Calculated properties

PET-OMat-S (machine-learned potential) gives Na2ClF (P4/mmm) (remark: doubtful: the cell and its end members may not have kept one structure) an energy relative to the composition-weighted average of NaCl and NaF in their Fm$\bar{3}$m forms of 120.8 meV per atom.

PBE+D3(BJ) predicts that Na4ClF3 (Pm-3m) (remark: doubtful: the cell and its end members may not have kept one structure) has an energy relative to the composition-weighted average of NaCl and NaF in their Fm$\bar{3}$m forms of 122.3 meV per atom.